[PBEsol] Hf3TiCr2Si4 (space group Amm2): K_0 = 175 GPa
[LDA] gallium selenide, Cl dopant on a Se site (Cl_Se) in a sheet, substituted fraction x = 1/18 (remark: doubtful): WF = 3.81 eV
[BLYP] Zr6AlGaSe2 (space group Amm2): electronic density of states near the Fermi level (within about 0.4 eV) = 0.653 states/eV per atom
[PBEsol] AgCsS3Te (space group #14), (001) face, 8.2 Å thick film: computed minimum direct band gap = 2.136 eV